DFT results

[r²SCAN with HSE06 band edges] crystalline TiC on top of a-HfO2, interfacial oxygen 4.5 nm⁻² (remark: a learned potential made the glass; doubtful): p-type SBH = 4.431 eV